formula & symmetry & case & theory & remark & net p-electron spin within the atom's projector augmented-wave sphere [electrons] \\
\hline
cubic yttrium(III) oxide & Ia$\bar{3}$, No. 206 & defect pair of a H interstitial defect and Ge replacing Y, charge -1, spin 1/2, on the Y site with 6 O at a mean 2.28 Å, about C1 symmetry, nucleus: O with 1 H at 0.99 Å and 3 Y at 2.28 to 2.38 Å, 3.23 Å from the atom with the most spin & HSE & this charge is never the stable one & 0.029 \\